At the HSE06 ΔSCF on r²SCAN+rVV10 geometries level, a Ga atom (in C2H6Ga; bonded to 2 C, and to As of the surface) of reacted GaMe3 (split into C2H6Ga (on As) and CH3 (on Ga)) on clean GaAs(110) surface (coverage 0.74 per nm²) (remark: its lab check passed, but had no case like this; its calibration, in a metal, may not carry over; other products may be lower) shows a core-level Ga 2p3/2 binding energy (from the vacuum level of the adsorbate-free surface, calibrated to one measured line) of 1122.42 eV. According to PBEsol ΔSCF on r²SCAN+rVV10 geometries, a Ga atom (in C2H6GaO; bonded to O and C, and to 2 O of the surface) of the adsorbed product of the step O-GaEt2* + H2O → O-GaEt(OH)* + C2H6 (earlier: GaEt3 binds at O-H and loses Et as C2H6) on hydroxylated wurtzite ZnO(0001), with 5.6 bridging OH per nm² (coverage 0.92 per nm²) (remark: its lab check passed, but had no case like this; the slab has an unscreened polarization field; the slab's own field lowers the top's lines by roughly 0.2 eV against the substrate's; its calibration, in a metal, may not carry over; the product may have lower forms) has a core-level Ga 2p3/2 binding energy (from the vacuum level of the adsorbate-free surface, calibrated to one measured line) of 1120.08 eV. According to r²SCAN ΔSCF on r²SCAN+rVV10 geometries, a Ga atom (in CH3Ga; bonded to C, and to 3 Ru of the surface) of reacted GaMe3 (split into CH3Ga (on Ru) and 2 × CH3 (on Ru)) on Ru(0001)-(2×2) with 0.25 ML of O in hcp sites (coverage 0.99 per nm²) (remark: its lab check passed, but had no case like this; its calibration, in a metal, may not carry over; other products may be lower) has a core-level Ga 2p3/2 binding energy (from the Fermi level, calibrated to one measured line) of 1116.22 eV. According to r²SCAN ΔSCF on r²SCAN+rVV10 geometries, a surface Ga atom (bonded to 3 O, and to N of the adsorbate; 1.1 Å below the adsorbate-free surface's top heavy atom) beside intact adsorbed SiH(NMe2)3 on bare amorphous InGaZnO4 (coverage 0.86 per nm²) (remark: its lab check passed, but had no case like this; one small patch, and a learned potential made the glass; its calibration, in a metal, may not carry over; at best metastable, as a reacted form is lower; a bond of the surface opens) has a core-level Ga 2p3/2 binding energy (from the vacuum level of the adsorbate-free surface, calibrated to one measured line) of 1123.58 eV. At the HSE06 ΔSCF on r²SCAN+rVV10 geometries level, a Ga atom (in C4H10Ga; bonded to 2 C, and to F of the surface) of reacted GaEt3 (split into C4H10FGa (with F from the slab, with no bond to the surface) and C2H5 (on Si)) on Si(100)-(2×1) with the dangling bond of every dimer atom saturated by one F (coverage 0.85 per nm²) (remark: its lab check passed, but had no case like this; its calibration, in a metal, may not carry over; other products may be lower) shows a core-level Ga 2p3/2 binding energy (from the vacuum level of the adsorbate-free surface, calibrated to one measured line) of 1123.65 eV. At the r²SCAN ΔSCF on r²SCAN+rVV10 geometries level, a Ga atom (in C2H6Ga; bonded to 2 C, and to 2 Si and 2 Ti of the surface) of reacted GaMe3 (split into C2H6Ga (on Si and Ti) and CH3 (on Si and Ti)) on bare C54-TiSi2(001) (coverage 0.64 per nm²) (remark: its lab check passed, but had no case like this; the thin slab distorts; the surface is metastable, as it has a lower form; its calibration, in a metal, may not carry over; other products may be lower) shows a core-level Ga 2p3/2 binding energy (from the Fermi level, calibrated to one measured line) of 1116.70 eV. According to RPBE ΔSCF on r²SCAN+rVV10 geometries, a Ga atom (bonded to 3 N) of gaseous tris(diethylamido)gallium (Ga(NEt2)3) (isolated molecule) (remark: its lab check passed, but lacked some of these elements; its calibration, in a metal, may not carry over) has a core-level Ga 2p3/2 binding energy (from the vacuum level, calibrated to one measured line) of 1122.26 eV. According to PBEsol ΔSCF on r²SCAN+rVV10 geometries, a Ga atom (in C4H10Ga; bonded to 2 C, and to 2 N of the surface) of the adsorbed product of the step N-H* + GaEt3 → N-GaEt2* + C2H6 on β-Si$_{3}$N$_{4}$ (0001) with surface densities of 6.0 nm⁻² for NH$_{2}$ and 6.0 nm⁻² for NH (coverage 0.67 per nm²) (remark: its lab check passed, but had no case like this; its calibration, in a metal, may not carry over; the product may have lower forms) has a core-level Ga 2p3/2 binding energy (from the vacuum level of the adsorbate-free surface, calibrated to one measured line) of 1120.18 eV. According to HSE06 ΔSCF on r²SCAN+rVV10 geometries, GaN(0001), with three F for every four top Ga atoms (remark: its lab check passed, but had no case like this; the slab has an unscreened polarization field; its calibration, in a metal, may not carry over) has a core-level Ga 2p3/2 binding energy (interior line, about 6 Å deep, from the vacuum level, calibrated to one measured line) of 1124.23 eV. According to RPBE ΔSCF on r²SCAN+rVV10 geometries, a Ga atom (bonded to 3 C, and to 2 Ni of the surface) of intact adsorbed GaMe3 on bare NiSi(010), in the setting Pnma, whose b is the shortest axis (coverage 0.89 per nm²) (remark: its lab check passed, but had no case like this; the thin slab distorts; the surface is metastable, as it has a lower form; its calibration, in a metal, may not carry over; at best metastable, as a reacted form is lower) has a core-level Ga 2p3/2 binding energy (from the Fermi level, calibrated to one measured line) of 1116.15 eV. At the HSE06 ΔSCF on r²SCAN+rVV10 geometries level, a Ga atom (bonded to 3 C, and to O of the surface) of intact adsorbed GaMe3 on α-cristobalite SiO$_{2}$ (101) with a trimethylsiloxy grafting density of 2.4 nm⁻² and a surface OH density of 2.4 nm⁻² (coverage 0.61 per nm²) (remark: its lab check passed, but had no case like this; one of several forms of this termination; its calibration, in a metal, may not carry over) shows a core-level Ga 2p3/2 binding energy (from the vacuum level of the adsorbate-free surface, calibrated to one measured line) of 1121.27 eV. According to RPBE ΔSCF on r²SCAN+rVV10 geometries, a Ga atom (in CH3Ga; bonded to C, and to 3 Co of the surface) of reacted GaMe3 (split into CH3Ga (on Co) and 2 × CH3 (on Co)) on bare Co(0001) (coverage 1.19 per nm²) (remark: its lab check passed, but had no case like this; its calibration, in a metal, may not carry over; other products may be lower) has a core-level Ga 2p3/2 binding energy (from the Fermi level, calibrated to one measured line) of 1116.31 eV. At the r²SCAN ΔSCF on r²SCAN+rVV10 geometries level, a surface Ga atom (bonded to 3 O, and to O of the adsorbate; 0.1 Å below the adsorbate-free surface's top heavy atom; Ga-O 1.81 to 1.87 Å, Ga-adsorbate O 1.87 Å) beside reacted acetic acid (split into C2H3O2 (on Ga) and H (on O)) on bare (010) face of beta-Ga$_{2}$O$_{3}$ (coverage 0.73 per nm²) (remark: its lab check passed, but had no case like this; the surface is metastable, as it has a lower form; its calibration, in a metal, may not carry over; other products may be lower) shows a core-level Ga 2p3/2 binding energy (from the vacuum level of the adsorbate-free surface, calibrated to one measured line) of 1123.86 eV. At the PBEsol ΔSCF on r²SCAN+rVV10 geometries level, a Ga atom (bonded to 3 Cl, and to O of the surface) of intact adsorbed GaCl3 on amorphous Al$_{2}$O$_{3}$ with 7.2 OH groups/nm² (coverage 0.90 per nm²) (remark: its lab check passed, but had no case like this; one small patch, and a learned potential made the glass; the surface is metastable, as it has a lower form; its calibration, in a metal, may not carry over; a bond of the surface opens) shows a core-level Ga 2p3/2 binding energy (from the vacuum level of the adsorbate-free surface, calibrated to one measured line) of 1123.32 eV.